CuFe2Cl8 (C2/m) by r2SCAN+U+rVV10 → average net Bader charge per Cu atom 1.04 e, average net Bader charge per Fe atom 1.60 e, average net Bader charge per Cl atom -0.53 e
Y2ScTe2 (P4/mbm) by r2SCAN+rVV10 → average net Bader charge per Y atom 1.35 e, average net Bader charge per Sc atom 0.77 e, average net Bader charge per Te atom -1.73 e
TaIr2Zn (I4/mmm) by r2SCAN → average net Bader charge per Ta atom 1.70 e, average net Bader charge per Ir atom -1.07 e, average net Bader charge per Zn atom 0.44 e
MnFe2CuN (P4/mmm) by r2SCAN → average net Bader charge per Mn atom 0.84 e, average net Bader charge per Fe atom 0.60 e, average net Bader charge per Cu atom -0.41 e, average net Bader charge per N atom -1.61 e